Simulation summary

We ran transition-state theory on rev-vdW-DF2//r²SCAN+rVV10 on the reaction O-H* + HfCl4 → O-HfCl3* + HCl at a full inhibitor layer of acetylacetone (enol) (bound by Hacac + OH* → C5H7O2* + H2O; 3.3 per nm²) on amorphous HfO2 surface bearing 6.7 OH groups per nm² (A = 1.19 nm², P = 10 Pa) (remark: not checked against measurements; from a constrained structure, not a true saddle; one patch of a glass that a learned potential made; the inhibitors move aside, over an unknown barrier; the top may be a constrained point on the way into the layer; with estimated vibrations) and found that its log10 of the net turnover frequency in s⁻¹ at 150 °C, neglecting competing reactions is -7.2, its log10 of the net turnover frequency in s⁻¹ at 250 °C, neglecting competing reactions is -6.1 and its log10 of the net turnover frequency in s⁻¹ at 350 °C, neglecting competing reactions is -5.3. When the reaction [C8H17O3P]H* + MoCl5 → [C8H17O3P]MoCl4* + HCl at a full inhibitor layer of octylphosphonic acid (bound by OctPO3H2 → PC8H18O3* + ½ H2; 5.0 per nm²), less one molecule per cell, on bare TiN(100) (1.78 nm² cell, gas at 10 Pa) is calculated with transition-state theory on r²SCAN+rVV10 (remark: not checked against measurements; an unconfirmed saddle; each molecule is taken to wait as the bound ion; the adsorbed precursor is ionized, so this holds only at about one per cell; the separated products may be too high; with estimated vibrations), the log10 of the net turnover frequency in s⁻¹ at 250 °C, neglecting competing reactions is 1.2, the log10 of the net turnover frequency in s⁻¹ at 400 °C, neglecting competing reactions is 1.3 and the log10 of the net turnover frequency in s⁻¹ at 550 °C, neglecting competing reactions is 0.7. When the reaction [C2H3O2]* + Ru(chd)(CO)3 → [C2H3O2]Ru(chd)(CO)2* + CO (Ru(chd)(CO)3 = tricarbonyl(1,3-cyclohexadiene)ruthenium) at a full inhibitor layer of acetic acid (bound by AcOH → C2H3O2* + ½ H2; 6.7 per nm²) on clean Cu(111) (A = 1.48 nm², P = 10 Pa) is calculated with transition-state theory on rev-vdW-DF2//r²SCAN+rVV10 (remark: not checked against measurements; an unconfirmed saddle; with estimated vibrations), the log10 of the net turnover frequency in s⁻¹ at 150 °C, neglecting competing reactions is -21.7, the log10 of the net turnover frequency in s⁻¹ at 250 °C, neglecting competing reactions is -17.6 and the log10 of the net turnover frequency in s⁻¹ at 350 °C, neglecting competing reactions is -14.8. When the reaction OH* + PhPO3H2 → C6H6O3P* + H2O (PhPO3H2 = phenylphosphonic acid) on methylated amorphous SiO2 with 2.8 Si-CH3/nm² and 1.4 OH/nm² (model of SiOCH) (A = 1.45 nm², P = 10 Pa) is calculated with transition-state theory on ωB97M-V//r²SCAN+rVV10 (remark: r2SCAN+rVV10 missed its lab check on sticking probabilities; a higher saddle may lie on the way; one patch of a glass that a learned potential made; the slab may have a lower form), the log10 of the net turnover frequency in s⁻¹ at 150 °C, neglecting competing reactions is 0.5, the log10 of the net turnover frequency in s⁻¹ at 250 °C, neglecting competing reactions is 1.0, the log10 of the net turnover frequency in s⁻¹ at 350 °C, neglecting competing reactions is 0.4 and the log10 of the net turnover frequency in s⁻¹ at 450 °C, neglecting competing reactions is 0.0. When the reaction Ru(EtCp)2 → Ru(EtCp)* + EtCp* (Ru(EtCp)2 = bis(ethylcyclopentadienyl)ruthenium) at a full inhibitor layer of butanethiol (bound by BuSH → C4H9S* + ½ H2; 6.1 per nm²) on clean W(110) (A = 1.48 nm², P = 10 Pa) is calculated with transition-state theory on optB88-vdW//r²SCAN+rVV10 (remark: not checked against measurements; from a constrained structure, not a true saddle; the final products' energy is unknown; the inhibitors move aside, over an unknown barrier; with estimated vibrations), the log10 of the net turnover frequency in s⁻¹ at 150 °C, neglecting competing reactions is -122.1, the log10 of the net turnover frequency in s⁻¹ at 250 °C, neglecting competing reactions is -99.1 and the log10 of the net turnover frequency in s⁻¹ at 350 °C, neglecting competing reactions is -83.5. When the reaction Ru(tmm)(CO)3 → Ru(tmm)(CO)2* + CO* (Ru(tmm)(CO)3 = tricarbonyl(trimethylenemethane)ruthenium) at a full inhibitor layer of pinacolborane (bound by HBpin → BC6H12O2* + ½ H2; 2.5 per nm²), less one molecule per cell, on clean Ru(0001) (A = 1.57 nm², P = 10 Pa) is calculated with transition-state theory on optB88-vdW//r²SCAN+rVV10 (remark: not checked against measurements; from a constrained structure, not a true saddle; the product can fall back, so it assumes a further step that takes 1 s; with estimated vibrations), the log10 of the net turnover frequency in s⁻¹ at 150 °C, neglecting competing reactions is 2.7, the log10 of the net turnover frequency in s⁻¹ at 250 °C, neglecting competing reactions is 2.2 and the log10 of the net turnover frequency in s⁻¹ at 350 °C, neglecting competing reactions is 1.8.